bare MgO(100) surface, surface O atom (bonded to Mg, and to C of the adsorbate; 2.2 Å above the adsorbate-free surface's top heavy atom) beside reacted hexafluorobutadiene (split into C4F5 (on Mg and O) and F (on Mg)), adsorbed at a surface density of 0.71 × 10¹⁴ per cm² by r2SCAN+rVV10 (remark: other products may be lower) -> bond length O-Mg 2.04 Å, bond length O-C (to the adsorbate) 1.23 Å